Simulation summary

LuOI (No. 129)
functional: r2SCAN
maximum eigenvalue of the hole effective-mass tensor: 4.69 m_e
VB1–VB2 splitting at the VBM: 0.21 eV
closest approach in energy of the next band to the lowest conduction band in the vicinity of the CBM: 0.00 eV
minimum splitting between the top two valence bands near the VBM: 0.00 eV
r2SCAN hole effective mass averaged in the layer plane: 0.47 m_e

SbI3Cl8 (No. 2)
functional: r2SCAN+rVV10
maximum eigenvalue of the hole effective-mass tensor: 10.04 m_e
VB1–VB2 splitting at the VBM: 0.56 eV
closest approach in energy of the next band to the lowest conduction band in the vicinity of the CBM: 0.54 eV
minimum splitting between the top two valence bands near the VBM: 0.26 eV
average effective mass of the heavier carrier: 3.37 m_e

Cu3Al3Ge8Se14 (C2)
functional: r2SCAN
maximum eigenvalue of the hole effective-mass tensor: 1.68 m_e
VB1–VB2 splitting at the VBM: 0.17 eV
closest approach in energy of the next band to the lowest conduction band in the vicinity of the CBM: 0.00 eV
minimum splitting between the top two valence bands near the VBM: 0.06 eV
energy separation between the CBM and the opposite-spin conduction band edge: 0.00 eV
energy separation between the VBM and the opposite-spin valence band edge: 0.00 eV

Li3(OH)2I (No. 59)
functional: r2SCAN+D4
remark: or more
maximum eigenvalue of the hole effective-mass tensor: 50 m_e

Ca2InTe2I3 (P3m1)
functional: r2SCAN+rVV10
remark: or more
maximum eigenvalue of the hole effective-mass tensor: 50 m_e

CdAl2Te4 (No. 164)
functional: r2SCAN
remark: or more
maximum eigenvalue of the hole effective-mass tensor: 50 m_e

CuSe2Cl (No. 14)
functional: r2SCAN+rVV10
maximum eigenvalue of the hole effective-mass tensor: 14.87 m_e
VB1–VB2 splitting at the VBM: 0.07 eV
closest approach in energy of the next band to the lowest conduction band in the vicinity of the CBM: 0.23 eV
minimum splitting between the top two valence bands near the VBM: 0.00 eV
mh* (lightest in-plane direction): 1.00 m_e
hole mass anisotropy ratio m*_max/m*_min in the layer plane: 1.4

ordered Ga0.2Al0.8SbO4 (No. 12)
functional: r2SCAN
maximum eigenvalue of the hole effective-mass tensor: 1.80 m_e
VB1–VB2 splitting at the VBM: 0.68 eV
closest approach in energy of the next band to the lowest conduction band in the vicinity of the CBM: 1.98 eV
minimum splitting between the top two valence bands near the VBM: 0.45 eV
energy separation between the CBM and the opposite-spin conduction band edge: 0.00 eV
energy separation between the VBM and the opposite-spin valence band edge: 0.00 eV